Simulation summary

Compound; Symmetry; Functional; Result
CeYP2; #166; r2SCAN; "interband imaginary permittivity ε″ at 3 eV 9.6; interband imaginary permittivity ε″ at 5 eV 8.3"
IrPt2; #164; r2SCAN; "interband imaginary permittivity ε″ at 3 eV 12; interband imaginary permittivity ε″ at 5 eV 4.8"
SrCuZn; #12; r2SCAN; "interband imaginary permittivity ε″ at 3 eV 6.5; interband imaginary permittivity ε″ at 5 eV 3.6"
Ti6Ni7Ga16; #225; r2SCAN; "interband imaginary permittivity ε″ at 3 eV 10; interband imaginary permittivity ε″ at 5 eV 15"
TiRhSi2; #62; r2SCAN; "interband imaginary permittivity ε″ at 0.5 eV 39; interband imaginary permittivity ε″ at 0.75 eV 28; interband imaginary permittivity ε″ at 1 eV 19; interband imaginary permittivity ε″ at 1.25 eV 17; interband imaginary permittivity ε″ at 1.5 eV 17; interband imaginary permittivity ε″ at 2 eV 30"
TiMo3Ga2C2; P3m1; r2SCAN; "interband imaginary permittivity ε″ at 0.5 eV 39; interband imaginary permittivity ε″ at 0.75 eV 34; interband imaginary permittivity ε″ at 1 eV 36; interband imaginary permittivity ε″ at 1.25 eV 26; interband imaginary permittivity ε″ at 1.5 eV 25; interband imaginary permittivity ε″ at 2 eV 17"
Ca4Pt2In5; #10; r2SCAN; "interband imaginary permittivity ε″ at 0.5 eV 89; interband imaginary permittivity ε″ at 0.75 eV 47; interband imaginary permittivity ε″ at 1 eV 27; interband imaginary permittivity ε″ at 1.25 eV 17; interband imaginary permittivity ε″ at 1.5 eV 15; interband imaginary permittivity ε″ at 2 eV 12"
Sc4MgCu3; Pmmm; r2SCAN; "interband imaginary permittivity ε″ at 0.5 eV 80; interband imaginary permittivity ε″ at 0.75 eV 36; interband imaginary permittivity ε″ at 1 eV 19; interband imaginary permittivity ε″ at 1.25 eV 13; interband imaginary permittivity ε″ at 1.5 eV 11; interband imaginary permittivity ε″ at 2 eV 11"
GdCd2; P6/mmm; r2SCAN; "interband imaginary permittivity ε″ at 3 eV 9.6; interband imaginary permittivity ε″ at 5 eV 7.4"
NiRhCu4; #123; r2SCAN; "interband imaginary permittivity ε″ at 3 eV 11; interband imaginary permittivity ε″ at 5 eV 5.7"
Mo2Ga3Al4; #12; r2SCAN; "interband imaginary permittivity ε″ at 0.5 eV 18; interband imaginary permittivity ε″ at 0.75 eV 17; interband imaginary permittivity ε″ at 1 eV 18; interband imaginary permittivity ε″ at 1.25 eV 19; interband imaginary permittivity ε″ at 1.5 eV 23; interband imaginary permittivity ε″ at 2 eV 18"
NiPdCuAl; #119; r2SCAN; "interband imaginary permittivity ε″ at 3 eV 9.0; interband imaginary permittivity ε″ at 5 eV 5.3"
Sc2CrInC; P4/mmm; r2SCAN; "interband imaginary permittivity ε″ at 0.5 eV 14; interband imaginary permittivity ε″ at 0.75 eV 17; interband imaginary permittivity ε″ at 1 eV 20; interband imaginary permittivity ε″ at 1.25 eV 14; interband imaginary permittivity ε″ at 1.5 eV 9.9; interband imaginary permittivity ε″ at 2 eV 14"
Sc4AgZn3; R-3m; r2SCAN; "interband imaginary permittivity ε″ at 3 eV 10; interband imaginary permittivity ε″ at 5 eV 6.9"
YMg2Ga9; P4/mmm; r2SCAN; "interband imaginary permittivity ε″ at 0.5 eV 183; interband imaginary permittivity ε″ at 0.75 eV 83; interband imaginary permittivity ε″ at 1 eV 71; interband imaginary permittivity ε″ at 1.25 eV 70; interband imaginary permittivity ε″ at 1.5 eV 52; interband imaginary permittivity ε″ at 2 eV 27"
Ti2MoRu; #123; r2SCAN; "interband imaginary permittivity ε″ at 3 eV 24; interband imaginary permittivity ε″ at 5 eV 14"
Ti5Co4Ga; P4/mmm; r2SCAN; "interband imaginary permittivity ε″ at 3 eV 25; interband imaginary permittivity ε″ at 5 eV 9.4"
La3Zn2Al; #164; r2SCAN; "interband imaginary permittivity ε″ at 3 eV 9.1; interband imaginary permittivity ε″ at 5 eV 5.3"
Mg2Rh2B; Cmmm; r2SCAN; "interband imaginary permittivity ε″ at 3 eV 9.6; interband imaginary permittivity ε″ at 5 eV 7.0"
Zr3RhPt2Al3; #189; r2SCAN; "interband imaginary permittivity ε″ at 3 eV 13; interband imaginary permittivity ε″ at 5 eV 10"
Pu2TcIn; P4/mmm; r2SCAN; "interband imaginary permittivity ε″ at 3 eV 15; interband imaginary permittivity ε″ at 5 eV 10"
LaNi2Sn; #62; r2SCAN; "interband imaginary permittivity ε″ at 0.5 eV 38; interband imaginary permittivity ε″ at 0.75 eV 38; interband imaginary permittivity ε″ at 1 eV 36; interband imaginary permittivity ε″ at 1.25 eV 35; interband imaginary permittivity ε″ at 1.5 eV 28; interband imaginary permittivity ε″ at 2 eV 22"
Ti8Al2C3N3; #164; r2SCAN; "interband imaginary permittivity ε″ at 0.5 eV 61; interband imaginary permittivity ε″ at 0.75 eV 43; interband imaginary permittivity ε″ at 1 eV 35; interband imaginary permittivity ε″ at 1.25 eV 24; interband imaginary permittivity ε″ at 1.5 eV 27; interband imaginary permittivity ε″ at 2 eV 24"
LiPd2Sn2; P-3m1; r2SCAN; "interband imaginary permittivity ε″ at 3 eV 11; interband imaginary permittivity ε″ at 5 eV 6.8"